Computed values

[ωB97M-V//ωB97X-D3(BJ)] gas-phase ion-pair formation e⁻ + BCl2(SMe) → BCl(SMe)⁺ + Cl⁻ + e⁻ (remark: not checked against measurements): thermochemical threshold energy at 0 K = 8.30 eV
[CCSD(T)//ωB97X-D3(BJ)] the gas-phase ion-pair formation e⁻ + PH2(NEt2) → PH2⁻ + NEt2⁺ (rearranged) + e⁻ (remark: not checked against measurements): thermochemical threshold energy at 0 K = 6.66 eV